First-principles data

PtP2O6 in Pmna, (001) surface, ending in half a plane of O over 2 O and PtP2, from the bulk band edges | HSE06 hybrid DFT | E_vac − E_CBM 4.3 eV
stranskiite (CuZn2As2O8), (001) surface, terminated by O over O and Zn, from the bulk band edges | HSE06 hybrid DFT | E_vac − E_CBM 4.8 eV